DFT results

a collision-limit estimate on PBE0-D3(BJ) predicts that the gas-phase reaction [ScF3]2 → 2 ScF3 (remark: not checked against measurements) has a log10 k_∞ (s⁻¹), upper bound, 200 °C of -7.2, a log10 k_∞ (s⁻¹), upper bound, 300 °C of -2.7 and a log10 k_∞ (s⁻¹), upper bound, 400 °C of 0.4.

a collision-limit estimate on ωB97M(2)//PBE0-D3(BJ) predicts that the gas-phase reaction Ca(dmap)2 → Ca(dmap) + dmap (dmap: 1-dimethylamino-2-propoxo) (remark: not checked against measurements) has a log10 k_∞ (s⁻¹), upper bound, 200 °C of -30.1, a log10 k_∞ (s⁻¹), upper bound, 300 °C of -21.2 and a log10 k_∞ (s⁻¹), upper bound, 400 °C of -15.0.

a collision-limit estimate on PBE0-D3(BJ) predicts that the gas-phase reaction GaMe3(SMe2) → GaMe3 + Me2S (remark: not checked against measurements) has a log10 k_∞ (s⁻¹), upper bound, 200 °C of 11.4, a log10 k_∞ (s⁻¹), upper bound, 300 °C of 12.4 and a log10 k_∞ (s⁻¹), upper bound, 400 °C of 13.1.

a collision-limit estimate on r2SCAN-D4//PBE0-D3(BJ) predicts that the gas-phase reaction Zr(NHMe)(OMe)3 → Zr(OMe)3 + NHMe (remark: not checked against measurements) has a log10 k_∞ (s⁻¹), upper bound, 200 °C of -19.4, a log10 k_∞ (s⁻¹), upper bound, 300 °C of -12.6 and a log10 k_∞ (s⁻¹), upper bound, 400 °C of -7.8.

a collision-limit estimate on r2SCAN-D4//PBE0-D3(BJ) predicts that the gas-phase reaction MoF3Cl2 → MoF3Cl + Cl (remark: not checked against measurements) has a log10 k_∞ (s⁻¹), upper bound, 200 °C of -13.1, a log10 k_∞ (s⁻¹), upper bound, 300 °C of -7.8 and a log10 k_∞ (s⁻¹), upper bound, 400 °C of -4.2.

a collision-limit estimate on PBE0-D3(BJ) gives the gas-phase reaction ZnCl(Me-amd) → ZnCl + Me-amd (Me-amd: N,N'-dimethylacetamidinato) (remark: not checked against measurements) a log10 k_∞ (s⁻¹), upper bound, 200 °C of -19.5, a log10 k_∞ (s⁻¹), upper bound, 300 °C of -12.8 and a log10 k_∞ (s⁻¹), upper bound, 400 °C of -8.2.

a collision-limit estimate on ωB97M-V//PBE0-D3(BJ) predicts that the gas-phase reaction La(SiH3)Cl2 → LaCl2 + SiH3 (remark: not checked against measurements) has a log10 k_∞ (s⁻¹), upper bound, 200 °C of -9.4, a log10 k_∞ (s⁻¹), upper bound, 300 °C of -4.8 and a log10 k_∞ (s⁻¹), upper bound, 400 °C of -1.5.

a collision-limit estimate on CCSD(T)//PBE0-D3(BJ) gives the gas-phase reaction GeH2(OH2) → GeH2 + H2O (remark: not checked against measurements) a log10 k_∞ (s⁻¹), upper bound, 200 °C of 10.9, a log10 k_∞ (s⁻¹), upper bound, 300 °C of 11.8 and a log10 k_∞ (s⁻¹), upper bound, 400 °C of 12.3.

a collision-limit estimate on r2SCAN-D4//PBE0-D3(BJ) predicts that the gas-phase reaction In(NMe2)(OiPr)2 → In(NMe2)(OiPr) + OiPr (remark: not checked against measurements) has a log10 k_∞ (s⁻¹), upper bound, 200 °C of -9.0, a log10 k_∞ (s⁻¹), upper bound, 300 °C of -3.8 and a log10 k_∞ (s⁻¹), upper bound, 400 °C of -0.2.

a collision-limit estimate on PBE0-D3(BJ) gives the gas-phase reaction Hf(OMe)4(NH2Me) → Hf(OMe)4 + MeNH2 (remark: not checked against measurements) a log10 k_∞ (s⁻¹), upper bound, 200 °C of 10.2, a log10 k_∞ (s⁻¹), upper bound, 300 °C of 11.4 and a log10 k_∞ (s⁻¹), upper bound, 400 °C of 12.2.

a collision-limit estimate on CCSD(T)//PBE0-D3(BJ) gives the gas-phase reaction Sb(SH)3 → Sb(SH)2 + SH (remark: not checked against measurements) a log10 k_∞ (s⁻¹), upper bound, 200 °C of -9.4, a log10 k_∞ (s⁻¹), upper bound, 300 °C of -4.7 and a log10 k_∞ (s⁻¹), upper bound, 400 °C of -1.4.

a collision-limit estimate on PBE0-D3(BJ) predicts that the gas-phase reaction SiH3(NEtMe) → SiH3 + NEtMe (remark: not checked against measurements) has a log10 k_∞ (s⁻¹), upper bound, 200 °C of -19.9, a log10 k_∞ (s⁻¹), upper bound, 300 °C of -13.2 and a log10 k_∞ (s⁻¹), upper bound, 400 °C of -8.5.